ScPdSn (F-43m, cubic), same cell size and shape as ThPdSn | LDA | DOS within ~0.2 eV of E_F: 1.060 states/eV per atom | ⟨v_F⟩: 3.030 10⁵ m/s
Mn3Ir (P6_3/mmc, hexagonal), +2.4% equibiaxial strain in (10-10) | r²SCAN | DOS within ~0.2 eV of E_F: 1.130 states/eV per atom
Ca2Cd3As3 (P4mm) | r²SCAN (remark: doubtful) | DOS within ~0.2 eV of E_F: 0.315 states/eV per atom
PbTiCSn (Pmm2, orthorhombic), under 1 GPa pressure | r²SCAN | DOS within ~0.2 eV of E_F: 0.541 states/eV per atom
VFeCoGe (F-43m, cubic), under uniaxial strain of -2.25% in the [111] direction | LDA | DOS within ~0.2 eV of E_F: 0.532 states/eV per atom | ⟨v_F⟩: 1.921 10⁵ m/s | spin polarization near the Fermi level: 76.12 % | highest spin moment of any atom: 1.022 μ_B
PdAuSn8 (C222, orthorhombic) | revPBE | DOS within ~0.2 eV of E_F: 0.452 states/eV per atom
Ti2CoCu (P4/mmm) | GGA-PBEsol | DOS within ~0.2 eV of E_F: 1.246 states/eV per atom | ⟨v_F⟩: 2.289 10⁵ m/s | spin polarization near the Fermi level: 3.34 % | highest spin moment of any atom: 0.573 μ_B
RhPt (R-3m) | LDA (VWN) | DOS within ~0.2 eV of E_F: 1.677 states/eV per atom | ⟨v_F⟩: 4.368 10⁵ m/s
Ga3AlN3Sb (Pmm2, orthorhombic) | LDA | DOS within ~0.2 eV of E_F: 0.166 states/eV per atom
Ba3Mg2Bi3 (P-4m2, tetragonal), under 4.5 GPa pressure | PBE+D3 (remark: doubtful: the average over energy may be far from the value at the Fermi level itself, and can even change the other way) | DOS within ~0.2 eV of E_F: 0.347 states/eV per atom
Heusler LiAg2Sn (Fm-3m, cubic) | LAK | DOS within ~0.2 eV of E_F: 0.248 states/eV per atom | ⟨v_F⟩: 11.46 10⁵ m/s
ZrRuSi (P-62m), +3% biaxial strain in the (11-20) plane | revTPSS | DOS within ~0.2 eV of E_F: 0.454 states/eV per atom | strain energy per atom: 30.42 meV/atom | average in-plane normal stress (+ tensile, − compressive): 9.896 GPa